crystal; space group; expt.; functional; remark; result
Ag16Hg7Sn8VSe32; #1; -; r²SCAN+rVV10; the magnetic order is undecided; "largest site-resolved magnetic moment 2.27 μ_B; μ_0M 0.02 T; energy of the lowest non-ferromagnetic order relative to the ferromagnetic state 0.0 meV per magnetic atom"
GaIr2O6; #113; -; r2SCAN; -; "largest site-resolved magnetic moment 0.30 μ_B; μ_0M 0.00 T; Fermi-level spin polarization magnitude 0.00 %; energy of the lowest non-ferromagnetic order relative to the ferromagnetic state -5 meV per magnetic atom"
Li16MgFe8B7O32; #1; -; HSE06; the magnetic order is undecided; "largest site-resolved magnetic moment 3.80 μ_B; μ_0M 0.17 T; energy of the lowest non-ferromagnetic order relative to the ferromagnetic state -44 meV per magnetic atom"
CsGdMgTe3; #63; -; r2SCAN; -; "largest site-resolved magnetic moment 7.03 μ_B; μ_0M 0.00 T; energy of the lowest non-ferromagnetic order relative to the ferromagnetic state -2 meV per magnetic atom"
orthorhombic bismuth iron oxide; -; BiFeO3 (R3c): ordered moment 3.75 μB (for Fe), saturation magnetisation 0.03213 T (298 K, weak ferromagnetism of thin film, fields up to 10 kOe, VSM); r²SCAN+rVV10; -; "largest site-resolved magnetic moment 3.81 μ_B; μ_0M 0.00 T; energy of the lowest non-ferromagnetic order relative to the ferromagnetic state -271 meV per magnetic atom"
Dy2Co2Ga; #71; -; revTPSS; "4f moments left out; the magnetic order is undecided"; "largest site-resolved magnetic moment 0.49 μ_B; μ_0M 0.00 T; Fermi-level spin polarization magnitude 0.00 %; energy of the lowest non-ferromagnetic order relative to the ferromagnetic state -5 meV per magnetic atom"
ScCoNiSn; #216; -; r2SCAN; -; "largest site-resolved magnetic moment 1.58 μ_B; μ_0M 0.38 T; Fermi-level spin polarization magnitude 52 %; energy of the lowest non-ferromagnetic order relative to the ferromagnetic state 31 meV per magnetic atom"
La3MnGaSe7; P63; -; r²SCAN+rVV10; -; "largest site-resolved magnetic moment 4.32 μ_B; μ_0M 0.00 T; energy of the lowest non-ferromagnetic order relative to the ferromagnetic state -77 meV per magnetic atom"